{"formula": "SiGeN2O", "sg": "Cc", "case": "+2% uniaxial strain along [100], other dimensions held", "xc": "PET-MAD-S 1.6+D3(BJ) (machine-learned potential)", "strain energy Es [meV/atom]": 3.530, "σ (uniaxial, tension positive) [GPa]": 4.509}
{"formula": "Na2ZnSiO4", "sg": "Pc", "case": "+2.4% biaxial strain in the (001) plane, other dimensions held", "xc": "PBE", "strain energy Es [meV/atom]": 6.530, "direction-averaged in-plane stress σip (positive for tension) [GPa]": 3.478}
{"formula": "InPS4", "sg": "I-4", "case": "+2% biaxial strain in the (001) plane, other dimensions held", "xc": "SevenNet-0 (machine-learned potential)", "strain energy Es [meV/atom]": 1.868, "direction-averaged in-plane stress σip (positive for tension) [GPa]": 0.547}
{"formula": "Zr4TiN5", "sg": "R-3m", "case": "+1% biaxial strain in the (0001) plane, other dimensions held", "xc": "PET-OMat-S (machine-learned potential)", "strain energy Es [meV/atom]": 3.886, "direction-averaged in-plane stress σip (positive for tension) [GPa]": 5.237}
{"formula": "MgZn3O4", "sg": "Pm", "case": "+1.5% shear strain between [100] and [001]", "xc": "rigid-ion Morse (force field)", "strain energy Es [meV/atom]": 0.345, "σ_shear [GPa]": 0.631}
{"formula": "half-Heusler YNiBi", "sg": "F-43m", "case": "-1.5% biaxial strain in the (001) plane", "xc": "r²SCAN+rVV10", "strain energy Es [meV/atom]": 6.871, "direction-averaged in-plane stress σip (positive for tension) [GPa]": -3.425}
{"formula": "NiPb3P4", "sg": "I-42m", "case": "+2% biaxial strain in the (100) plane, other dimensions held", "xc": "MACE-MPA-0 (machine-learned potential)", "strain energy Es [meV/atom]": 6.096, "direction-averaged in-plane stress σip (positive for tension) [GPa]": 1.746}
{"formula": "MoSeTe", "case": "2D sheet, +1.5% biaxial strain in its plane", "xc": "AM05", "strain energy Es [meV/atom]": 6.341, "mean in-plane 2D stress (positive = tensile) [N/m]": 1.897}
{"formula": "SnO", "sg": "Pmn21", "case": "+1% uniaxial strain along [001], other dimensions held", "xc": "PBEsol+D3(BJ)", "remark": "doubtful: it relaxed to a cell whose proportions differ from the given one's by over 8%", "strain energy Es [meV/atom]": 0.283, "σ (uniaxial, tension positive) [GPa]": 0.503}
{"formula": "Pt2SSe3", "sg": "P3m1", "case": "+2.4% uniaxial strain along [11-20]", "xc": "PBE+D3(BJ)", "strain energy Es [meV/atom]": 4.773, "σ (uniaxial, tension positive) [GPa]": 3.391}
{"formula": "SnSi4C5", "sg": "P3m1", "case": "+1.5% biaxial strain in the (11-20) plane, other dimensions held", "xc": "MACE-MPA-0+D3(BJ) (machine-learned potential)", "strain energy Es [meV/atom]": 7.667, "direction-averaged in-plane stress σip (positive for tension) [GPa]": 6.970}
{"formula": "SnSi3Ge4", "sg": "P-43m", "case": "-1.5% biaxial strain in the (111) plane", "xc": "CHGNet 0.3.0 (machine-learned potential)", "strain energy Es [meV/atom]": 1.489, "direction-averaged in-plane stress σip (positive for tension) [GPa]": -0.765}
{"formula": "cinnabar-type HgO", "case": "+0.75% biaxial strain in the (0001) plane", "xc": "MACE-MPA-0+D3(BJ) (machine-learned potential)", "strain energy Es [meV/atom]": 0.362, "direction-averaged in-plane stress σip (positive for tension) [GPa]": 0.454}
{"formula": "Nb3W2Mo2", "sg": "Fmm2", "case": "+0.75% biaxial strain in the (001) plane", "xc": "PET-OMat-S (machine-learned potential)", "strain energy Es [meV/atom]": 1.908, "direction-averaged in-plane stress σip (positive for tension) [GPa]": 2.328}
{"formula": "ZrSiC2", "sg": "P3m1", "case": "+1% biaxial strain in the (0001) plane", "xc": "PBEsol", "strain energy Es [meV/atom]": 2.360, "direction-averaged in-plane stress σip (positive for tension) [GPa]": 3.010}
{"formula": "NaYbS2", "sg": "R-3m", "case": "-1% uniaxial strain along [0001]", "xc": "PBEsol", "remark": "4f levels left out", "strain energy Es [meV/atom]": 0.512, "σ (uniaxial, tension positive) [GPa]": -0.663}
{"formula": "Ag2CuSn", "sg": "Pmm2", "case": "-1% uniaxial strain along [010]", "xc": "SevenNet-l3i5 (machine-learned potential)", "strain energy Es [meV/atom]": 0.174, "σ (uniaxial, tension positive) [GPa]": -0.317}
{"formula": "CdCl2", "case": "2D sheet, +3% uniaxial strain in its plane, at right angles to a shortest lattice vector, other dimensions held", "xc": "LDA", "strain energy Es [meV/atom]": 3.522, "σ2D (uniaxial, tensile positive) [N/m]": 0.889}
{"formula": "FeCoNi2", "sg": "Pmm2", "case": "-1% uniaxial strain along [001]", "xc": "MEAM (force field)", "strain energy Es [meV/atom]": 0.696, "σ (uniaxial, tension positive) [GPa]": -2.013}
{"formula": "HfGe4SiN8", "sg": "R3m", "case": "-0.8% biaxial strain in the (10-10) plane", "xc": "SevenNet-0 (machine-learned potential)", "strain energy Es [meV/atom]": 1.484, "direction-averaged in-plane stress σip (positive for tension) [GPa]": -2.822}
{"formula": "InNbS3", "case": "2D sheet, -0.75% biaxial strain in its plane", "xc": "MACE-MPA-0 (machine-learned potential)", "strain energy Es [meV/atom]": 0.632, "mean in-plane 2D stress (positive = tensile) [N/m]": -0.514}
{"formula": "Ga6Al2NP7", "sg": "Pm", "case": "+1.6% biaxial strain in the (100) plane, other dimensions held", "xc": "GFN1-xTB (tight binding)", "strain energy Es [meV/atom]": 5.488, "direction-averaged in-plane stress σip (positive for tension) [GPa]": 2.513}
{"formula": "TaNbN2", "sg": "P-6", "case": "-1.5% biaxial strain in the (0001) plane", "xc": "MACE-MPA-0 (machine-learned potential)", "strain energy Es [meV/atom]": 9.106, "direction-averaged in-plane stress σip (positive for tension) [GPa]": -8.821}
{"formula": "AlGaHfMoO8", "sg": "Cm", "case": "+1.2% biaxial strain in the (010) plane", "xc": "PET-MAD-S 1.6 (machine-learned potential)", "strain energy Es [meV/atom]": 3.277, "direction-averaged in-plane stress σip (positive for tension) [GPa]": 3.522}